Simulation summary

r2SCAN predicts that the (310) facet of HfGe2O6 (#15) has a surface energy per unit area of 1.1 J/m2.
r2SCAN+U gives the (111) facet of Sr16Ni15IrO48 (#2) a surface energy per unit area of 1.1 J/m2.
r2SCAN predicts that the (112) facet of RuNbO4 (#109) has a surface energy per unit area of 1.5 J/m2.
In the lab, SrPbO3 (Pnma) shows a density of 7.828 g/cm³ (perovskite, from unit-cell volume). r2SCAN gives orthorhombic SrPbO3 a mass density of 7.70 g/cm^3, a formation energy with respect to competing phases of -21 meV/atom and a cohesive energy Ec of 4.53 eV/atom.
HSE06 predicts that Mg2GaPN4 (#7) has a computed lowest direct bandgap of 5.18 eV and a computed E_gap with SO coupling of 4.83 eV.
r2SCAN predicts that the (001) facet of Hf4CuGe4 (#12) has a surface energy per unit area of 1.6 J/m2.
r2SCAN predicts that Ti2PbC (P63/mmc) has a magnetic moment per atom of 0.0 Bohr magnetons per atom.
r2SCAN gives the (10-1) facet of CsBC2F8 (#11) a surface energy per unit area of 0.1 J/m2.
r2SCAN+rVV10 gives Rb3ScV2O8 (#164) an energy separation to the next conduction band at the CBM of 0.00 eV, a minimum splitting between the top two valence bands near the VBM of 0.00 eV, a hole effective mass in the lightest direction of 3.13 m_e, a hole effective mass in the heaviest direction of 3.38 m_e, an energy separation between the VBM and the opposite-spin valence band edge of 0.00 eV and an energy separation to the next band at the valence band maximum of 0.26 eV.
r2SCAN+U predicts that inverse trirutile Cr2WO6 (P42/mnm) (gap: own, wavelength: 589, thickness: 500) has a computed absorption onset relative to the band gap of 0.62 eV, a computed Kane energy EP of the lowest direct interband transition of 0.00 eV, an index of refraction at 589 nm of 2.86 and a Δn(589 nm) of 0.136.
Experiment gives Al (fcc, Fm-3m) a work function of 4.2 eV (photoelectric). r2SCAN gives the (311) surface of Al (Fm-3m) an E_vac − EF of 4.3 eV.
PBEsol predicts that the (20-25) facet of HfNi6Si4 (#166) (no spin) has an E_vac − EF of 4.9 eV.